Computed values

According to PET-OMat-S (machine-learned potential), rhombohedral zirconium molybdenum nitride ZrMoN2 [R-3m] (-0.75% biaxial strain in the (10-10) plane) has an E_strained − E_unstrained of 1.082 meV per atom and a mean in-plane stress (negative in compression) of -2.075 GPa. At the PET-MAD-S 1.6+D3(BJ) (machine-learned potential) level, trigonal Ga1 In3 S1 Se3 [P3m1] (-1% biaxial strain in the (0001) plane) shows an E_strained − E_unstrained of 1.673 meV per atom and a mean in-plane stress (negative in compression) of -1.002 GPa. According to DFT-PBE, rock-salt LiBr [Fm-3m] (+5.4% shear strain between [001] and [110]) has an E_strained − E_unstrained of 3.664 meV per atom and a shear stress of 1.040 GPa. At the CHGNet 0.3.0 (machine-learned potential) level, Cu (+1.6% biaxial strain in the (001) plane, other dimensions held) shows an E_strained − E_unstrained of 6.690 meV per atom and a mean in-plane stress (negative in compression) of 4.939 GPa. At the SevenNet-0 (machine-learned potential) level, β-Mn2V2O7 (-1.5% uniaxial strain along [100]) shows an E_strained − E_unstrained of 0.309 meV per atom and a longitudinal stress in uniaxial tension (+) or compression (−) of -0.462 GPa. At the TPSS level, zinc-blende AlP [F-43m] (+1.2% biaxial strain in the (110) plane) shows an E_strained − E_unstrained of 3.257 meV per atom and a mean in-plane stress (negative in compression) of 2.106 GPa. According to DFT (LDA), W4SeS7 [R3m] (-0.5% biaxial strain in the (0001) plane) has an E_strained − E_unstrained of 0.877 meV per atom and a mean in-plane stress (negative in compression) of -1.532 GPa. According to rVV10, trigonal Ge2 S3 Sc2 Se2 [P3m1] (-1% biaxial strain in the (0001) plane) has an E_strained − E_unstrained of 1.776 meV per atom and a mean in-plane stress (negative in compression) of -1.223 GPa. At the DFT-PBE level, trigonal ordered Ga0.5Al0.5N [P3m1] (+2.4% biaxial strain in the (0001) plane) shows an E_strained − E_unstrained of 16.55 meV per atom and a mean in-plane stress (negative in compression) of 9.771 GPa. At the PET-OMat-S (machine-learned potential) level, monoclinic B1 N2 Na3 [P21/c] (-1.6% biaxial strain in the (100) plane) shows an E_strained − E_unstrained of 1.920 meV per atom and a mean in-plane stress (negative in compression) of -1.377 GPa. According to DFT (r2SCAN), tetragonal BaTiO3 [P4mm] (-0.5% biaxial strain in the (100) plane) has an E_strained − E_unstrained of 0.458 meV per atom and a mean in-plane stress (negative in compression) of -1.166 GPa. At the SevenNet-l3i5 (machine-learned potential) level, monoclinic ordered Sn0.25Ge0.125Si0.625 [Pm] (+4.5% biaxial strain in the (100) plane, other dimensions held) shows an E_strained − E_unstrained of 45.81 meV per atom and a mean in-plane stress (negative in compression) of 6.169 GPa. At the DFT-PBEsol level, rhombohedral As1 Cd2 Cl1 [R3m] (+2.4% biaxial strain in the (0001) plane) shows an E_strained − E_unstrained of 8.648 meV per atom and a mean in-plane stress (negative in compression) of 2.030 GPa. At the PET-OMAD-S (machine-learned potential) level, Hf2TiIrSi4 [Pm] (-0.75% uniaxial strain along [010]) shows an E_strained − E_unstrained of -0.016 meV per atom and a longitudinal stress in uniaxial tension (+) or compression (−) of 0.459 GPa. At the r²SCAN+rVV10 level, hexagonal As1 B1 [P63/mmc] (+4.5% uniaxial strain along [11-20]) shows an E_strained − E_unstrained of 35.47 meV per atom and a longitudinal stress in uniaxial tension (+) or compression (−) of 13.36 GPa. At the PET-OMAD-S (machine-learned potential) level, HfTi3Si2Ge2 [Pm] (-1.2% uniaxial strain along [100]) shows an E_strained − E_unstrained of 1.722 meV per atom and a longitudinal stress in uniaxial tension (+) or compression (−) of -2.950 GPa. At the DFT (r2SCAN) level, cubic Ge2 In2 O7 [Fd-3m] (-2% biaxial strain in the (001) plane) shows an E_strained − E_unstrained of 13.36 meV per atom and a mean in-plane stress (negative in compression) of -9.983 GPa. At the MACE-MPA-0 (machine-learned potential) level, tetragonal Be2 Ge1 Li1 Si1 [P4/nmm] (-1% biaxial strain in the (001) plane) shows an E_strained − E_unstrained of 1.048 meV per atom and a mean in-plane stress (negative in compression) of -1.192 GPa. At the DFT-PBEsol level, orthorhombic Cu1 O1 Sc1 Te1 [Pmm2] (+3% biaxial strain in the (001) plane, other dimensions held) shows an E_strained − E_unstrained of 22.93 meV per atom and a mean in-plane stress (negative in compression) of 6.681 GPa. At the GFN1-xTB (tight binding) level, WMo3S8 [Pmm2] (-1.5% biaxial strain in the (010) plane) (remark: doubtful: it relaxed to a cell whose proportions differ from the given one's by over 8%) shows an E_strained − E_unstrained of 5.058 meV per atom and a mean in-plane stress (negative in compression) of -3.154 GPa. At the PET-OMAD-S (machine-learned potential) level, Si2GeSn [P3m1] (-1.5% uniaxial strain along [1-100]) shows an E_strained − E_unstrained of 1.419 meV per atom and a longitudinal stress in uniaxial tension (+) or compression (−) of -1.296 GPa. At the DFT-PBE level, orthorhombic ZnGeN2 [Pna21] (+2.4% biaxial strain in the (001) plane, other dimensions held) (remark: doubtful) shows an E_strained − E_unstrained of 15.67 meV per atom. At the DFT-PBE level, cubic rubidium cadmium fluoride RbCdF3 [Pm-3m] (-2.25% biaxial strain in the (110) plane) shows an E_strained − E_unstrained of 5.809 meV per atom and a mean in-plane stress (negative in compression) of -2.105 GPa. According to PET-OMat-S (machine-learned potential), a 2D sheet of tungsten molybdenum sulfide W2MoS6 (+1.2% uniaxial strain along a shortest lattice vector) has an E_strained − E_unstrained of 1.617 meV per atom and a uniaxial stress as force per unit width (positive for tension) of 1.429 N/m. At the DFT-PBE level, orthorhombic niobium oxide Nb2O5 [Cmmm] (+1.6% uniaxial strain along [100], other dimensions held) shows an E_strained − E_unstrained of 3.644 meV per atom and a longitudinal stress in uniaxial tension (+) or compression (−) of 5.061 GPa. According to PET-OMat-S (machine-learned potential), MnSnO3 [R3c] (-1.5% biaxial strain in the (0001) plane) has an E_strained − E_unstrained of 5.114 meV per atom and a mean in-plane stress (negative in compression) of -4.451 GPa. At the Stillinger-Weber (force field) level, CdHgZn3S5 [R3m] (-0.75% biaxial strain in the (11-20) plane) shows an E_strained − E_unstrained of 1.079 meV per atom and a mean in-plane stress (negative in compression) of -1.074 GPa. According to DFT-PBEsol, rhombohedral tantalum niobium tungsten carbide Ta2NbW2C5 [R-3m] (-1.5% biaxial strain in the (0001) plane) has an E_strained − E_unstrained of 10.23 meV per atom and a mean in-plane stress (negative in compression) of -10.24 GPa. At the EAM (force field) level, Ta2WCo9 [R3m] (+0.75% uniaxial strain along [11-20]) shows an E_strained − E_unstrained of 0.188 meV per atom and a longitudinal stress in uniaxial tension (+) or compression (−) of 0.807 GPa. According to LAK, tetragonal lead tin selenide Pb4SnSe5 [I4/mmm] (-2% biaxial strain in the (001) plane) has an E_strained − E_unstrained of 10.00 meV per atom and a mean in-plane stress (negative in compression) of -2.703 GPa. At the SevenNet-0+D3(BJ) (machine-learned potential) level, HfTi2VO8 [Cm] (+3% biaxial strain in the (001) plane, other dimensions held) shows an E_strained − E_unstrained of 23.29 meV per atom and a mean in-plane stress (negative in compression) of 9.052 GPa. According to MACE-MPA-0 (machine-learned potential), B20 NiSi (-4.5% uniaxial strain along [111]) has an E_strained − E_unstrained of 13.64 meV per atom and a longitudinal stress in uniaxial tension (+) or compression (−) of -8.527 GPa.